Calculated properties

* bulk solid MgF2 (P42/mnm), etch reaction MgF2(s) + NH3(g) → MgF2(NH3)(g): ωB97M-V//r²SCAN+rVV10 (remark: only r2SCAN+rVV10 has a lab check's verdict) overall reaction energy per atom removed 2.95 eV
* bulk LaF3 (P-3c1), etch reaction LaF3(s) + 2 HCl(g) → LaFCl2(g) + 2 HF(g): RPBE//r²SCAN+rVV10 (remark: only r2SCAN+rVV10 has a lab check's verdict) overall reaction energy per atom removed 2.55 eV
* amorphous-state AlF3, reaction Al* + 3 F* + 2 HI(g) → Al vacancy + AlFI2(g) + 2 HF(g) at a top Al atom (originally bonded to 5 F), cell area 1.39 nm²: ωB97M-V//r²SCAN+rVV10 (remark: r2SCAN+rVV10 missed its lab check on which materials etch; one site of one small amorphous model) overall reaction energy per atom removed 4.85 eV
* bulk solid InF3 (R-3c), etch reaction InF3(s) + 3 HCl(g) → InCl3(g) + 3 HF(g): RPBE//r²SCAN+rVV10 (remark: only r2SCAN+rVV10 has a lab check's verdict) overall reaction energy per atom removed 0.26 eV
* bulk solid CuO (P21/c), etch reaction CuO(s) + 2 Hacac(g) → Cu(acac)2(g) + H2O(g): rev-vdW-DF2//r²SCAN+rVV10 (remark: only r2SCAN+rVV10 has a lab check's verdict; r2SCAN+rVV10 distorts this crystal's cell) overall reaction energy per atom removed 0.20 eV
* bulk solid SnF4 (I4/mmm), etch reaction SnF4(s) + 3 CH3SH(g) → SnF(SCH3)3(g) + 3 HF(g): ωB97M-V//r²SCAN+rVV10 (remark: only r2SCAN+rVV10 has a lab check's verdict) overall reaction energy per atom removed 1.34 eV
* amorphous HfO2 (6.7 F nm⁻²), reaction Hf* + 4 F* + 4 Al(CH3)3(g) → Hf vacancy + Hf(CH3)4(g) + 4 AlF(CH3)2(g) at a top Hf atom (originally bonded to 5 F and 1 O), cell area 1.19 nm²: rev-vdW-DF2//r²SCAN+rVV10 (remark: r2SCAN+rVV10 missed its lab check on which materials etch; one patch of a glass that a learned potential made; the surface is metastable, as it has a lower form) overall reaction energy per atom removed 4.61 eV
* fluorinated (111) facet of bixbyite In2O3 carrying 3.4 F per square nanometre, reaction In* + 3 F* + Ga(NMe2)3(g) → In vacancy + InF2(NMe2)(g) + GaF(NMe2)2(g) at a top In atom (originally bonded to 3 O and 3 F), cell area 1.78 nm²: rev-vdW-DF2//r²SCAN+rVV10 (remark: r2SCAN+rVV10 missed its lab check on which materials etch) overall reaction energy per atom removed 5.15 eV
* amorphous Al2O3 with 7.2 F per nm², reaction Al* + 3 F* + 2 SiCl4(g) → Al vacancy + AlFCl2(g) + 2 SiFCl3(g) at a top Al atom (originally bonded to 2 O and 2 F), 1.11 nm² cell: HSE06-D3(BJ)//r²SCAN+rVV10 (remark: r2SCAN+rVV10 missed its lab check on which materials etch; one patch of a glass that a learned potential made; the surface is metastable, as it has a lower form) overall reaction energy per atom removed 2.65 eV
* (111) surface of CdF2, reaction Cd* + 2 F* + 2 Hhfac(g) → Cd vacancy + Cd(hfac)2(g) + 2 HF(g) at a top Cd atom (originally bonded to 7 F), cell area 1.50 nm²: ωB97M-V//r²SCAN+rVV10 (remark: r2SCAN+rVV10 missed its lab check on which materials etch) overall reaction energy per atom removed 3.48 eV
* amorphous-state HfF4, reaction Hf* + 4 F* + 4 SiI4(g) → Hf vacancy + HfI4(g) + 4 SiFI3(g) at a top Hf atom (originally bonded to 6 F), cell area 1.39 nm²: r²SCAN+rVV10 (remark: this method missed its lab check on which materials etch; one site of one small amorphous model) overall reaction energy per atom removed 2.02 eV
* ScF3(100) (6-fold coordinated site), reaction Sc* + 3 F* + 2 HI(g) → Sc vacancy + ScFI2(g) + 2 HF(g) at a top Sc atom (originally bonded to 6 F), cell area 1.62 nm²: rev-vdW-DF2//r²SCAN+rVV10 (remark: r2SCAN+rVV10 missed its lab check on which materials etch; includes a rearrangement of the surface; the vacancy's form may be peculiar to r2SCAN+rVV10) overall reaction energy per atom removed 4.87 eV
* fluorinated β-Ga2O3(010), θ(F) = 11.6 nm⁻², reaction Ga* + 3 F* + Htfac(g) → Ga vacancy + GaF2(tfac)(g) + HF(g) (tfac = trifluoroacetylacetonate) at a top Ga atom (originally bonded to 3 F and 2 O), cell area 1.37 nm²: r²SCAN+rVV10 (remark: this method missed its lab check on which materials etch; the surface is metastable, as it has a lower form) overall reaction energy per atom removed 4.04 eV
* (10-14) surface of NiCl2, reaction Ni* + 2 Cl* + DME(g) → Ni vacancy + NiCl2(DME)(g) (DME = 1,2-dimethoxyethane) at a top Ni atom (originally bonded to 5 Cl), cell area 1.44 nm²: rev-vdW-DF2//r²SCAN+rVV10 (remark: not checked against measurements) overall reaction energy per atom removed 1.86 eV
* bulk solid SrF2 (Fm-3m), etch reaction SrF2(s) + H(Me2amd)(g) → SrF(Me2amd)(g) + HF(g) (Me2amd = N,N'-dimethylacetamidinate): RPBE//r²SCAN+rVV10 (remark: only r2SCAN+rVV10 has a lab check's verdict) overall reaction energy per atom removed 3.80 eV
* bulk solid MnCl2 (R-3m), etch reaction MnCl2(s) + 2 Hacac(g) → Mn(acac)2(g) + 2 HCl(g): ωB97M-V//r²SCAN+rVV10 (remark: only r2SCAN+rVV10 has a lab check's verdict) overall reaction energy per atom removed 2.17 eV
* (10-10) surface of LaCl3, reaction La* + 3 Cl* + 2 CH4(g) → La vacancy + LaCl(CH3)2(g) + 2 HCl(g) at a top La atom (originally bonded to 8 Cl), cell area 1.96 nm²: RPBE//r²SCAN+rVV10 (remark: r2SCAN+rVV10 missed its lab check on which materials etch) overall reaction energy per atom removed 7.55 eV
* bulk solid LiF (Fm-3m), etch reaction LiF(s) + CH3CN(g) → LiF(CH3CN)(g): rev-vdW-DF2//r²SCAN+rVV10 (remark: only r2SCAN+rVV10 has a lab check's verdict) overall reaction energy per atom removed 1.90 eV
* amorphous-state ZrF4, reaction Zr* + 4 F* + 3 CH4(g) → Zr vacancy + ZrF(CH3)3(g) + 3 HF(g) at a top Zr atom (originally bonded to 6 F), cell area 1.39 nm²: HSE06-D3(BJ)//r²SCAN+rVV10 (remark: r2SCAN+rVV10 missed its lab check on which materials etch; one site of one small amorphous model) overall reaction energy per atom removed 9.80 eV
* fluorinated rutile SnO2(110) (9.3 F/nm²), reaction Sn* + 4 F* + 4 Sn(acac)2(g) → Sn vacancy + Sn(acac)4(g) + 4 SnF(acac)(g) at a top Sn atom (originally bonded to 5 O and 1 F), cell area 1.29 nm²: RPBE//r²SCAN+rVV10 (remark: r2SCAN+rVV10 missed its lab check on which materials etch; sensitive to the slab's thickness) overall reaction energy per atom removed 2.55 eV
* fluorinated anatase TiO2(101), with 10.3 F per nm², reaction Ti* + 4 F* + Sn(acac)2(g) → Ti vacancy + TiF3(acac)(g) + SnF(acac)(g) at a top Ti atom (originally bonded to 4 O and 2 F), 1.16 nm² cell: r²SCAN+rVV10 (remark: this method missed its lab check on which materials etch) overall reaction energy per atom removed 3.33 eV
* amorphous-state AlOF, reaction Al* + 3 F* + H2(g) → Al vacancy + AlHF2(g) + HF(g) at a top Al atom (originally bonded to 4 F and 2 O), rebuilt surface structure, A_cell = 1.39 nm²: HSE06-D3(BJ)//r²SCAN+rVV10 (remark: r2SCAN+rVV10 missed its lab check on which materials etch; one site of one small amorphous model) overall reaction energy per atom removed 6.72 eV
* amorphous-state HfOF2, reaction Hf* + 4 F* + 2 Hhfac(g) → Hf vacancy + HfF2(hfac)2(g) + 2 HF(g) at a top Hf atom (originally bonded to 6 F), cell area 1.39 nm²: HSE06-D3(BJ)//r²SCAN+rVV10 (remark: r2SCAN+rVV10 missed its lab check on which materials etch; one site of one small amorphous model) overall reaction energy per atom removed 2.10 eV
* F-terminated m-ZrO2(-111) (18.0 F nm⁻²), reaction Zr* + 4 F* + 3 Zn(C2H5)2(g) → Zr vacancy + ZrF(C2H5)3(g) + 3 ZnF(C2H5)(g) at a top Zr atom (originally bonded to already come out onto the surface, 6.4 Å from its site, and has 6 F), rebuilt surface structure, A_cell = 1.33 nm²: RPBE//r²SCAN+rVV10 (remark: r2SCAN+rVV10 missed its lab check on which materials etch; the surface has many rebuilt forms, and lower ones may exist; the surface is metastable, as it has a lower form) overall reaction energy per atom removed 4.73 eV